r²SCAN gives trigonal PdS$_6$Ti$_3$ in P$\bar{3}$1c, #163 a mean Bader charge on palladium atoms of 0.41 e, a mean Bader charge on titanium atoms of 1.79 e and a mean Bader charge on sulfur atoms of -0.96 e. r²SCAN+rVV10 predicts that monoclinic Br$_{12}$Na$_2$Sn$_5$ in C2/m, #12 has a mean Bader charge on sodium atoms of 0.87 e, a mean Bader charge on tin atoms of 1.19 e and a mean Bader charge on bromine atoms of -0.64 e. r²SCAN gives tetragonal BiLa$_5$Ni$_2$ in I4/mcm, #140 a mean Bader charge on lanthanum atoms of 1.00 e, a mean Bader charge on nickel atoms of -1.63 e and a mean Bader charge on bismuth atoms of -1.74 e. r²SCAN predicts that Mn4GeS8 in R-3m has a mean Bader charge on manganese atoms of 1.33 e, a mean Bader charge on germanium atoms of 1.12 e and a mean Bader charge on sulfur atoms of -0.81 e. r²SCAN gives orthorhombic S$_4$SrTm$_2$ in Pnma, #62 a mean Bader charge on strontium atoms of 1.56 e, a mean Bader charge on thulium atoms of 1.99 e and a mean Bader charge on sulfur atoms of -1.39 e. r²SCAN predicts that tetragonal CuRhTa$_2$ in P4mm, #99 has a mean Bader charge on tantalum atoms of 0.72 e, a mean Bader charge on rhodium atoms of -0.98 e and a mean Bader charge on copper atoms of -0.46 e. r²SCAN+U gives triclinic NiO$_9$P$_3$ in P$\bar{1}$, #2 a mean Bader charge on nickel atoms of 1.53 e, a mean Bader charge on phosphorus atoms of 3.88 e and a mean Bader charge on oxygen atoms of -1.46 e. r²SCAN predicts that AgAu5Zn2 in Immm has a mean Bader charge on silver atoms of 0.17 e, a mean Bader charge on gold atoms of -0.26 e and a mean Bader charge on zinc atoms of 0.56 e. r²SCAN+U+rVV10 predicts that triclinic CsHg$_2$I$_8$Mn in P$\bar{1}$, #2 has a mean Bader charge on cesium atoms of 0.85 e, a mean Bader charge on mercury atoms of 0.45 e, a mean Bader charge on manganese atoms of 1.20 e and a mean Bader charge on iodine atoms of -0.37 e. r²SCAN+rVV10 gives monoclinic AgBr$_5$CaHg in C2/c, #15 a mean Bader charge on silver atoms of 0.51 e, a mean Bader charge on calcium atoms of 1.56 e, a mean Bader charge on mercury atoms of 0.73 e and a mean Bader charge on bromine atoms of -0.56 e. r²SCAN+rVV10 predicts that Y5Bi3 in P63/mcm has a mean Bader charge on yttrium atoms of 1.23 e and a mean Bader charge on bismuth atoms of -2.04 e. r²SCAN+U predicts that cubic Cl$_6$Cs$_2$LiPu in Fm$\bar{3}$m, #225 has a mean Bader charge on cesium atoms of 0.88 e, a mean Bader charge on lithium atoms of 0.92 e, a mean Bader charge on plutonium atoms of 2.04 e and a mean Bader charge on chlorine atoms of -0.79 e.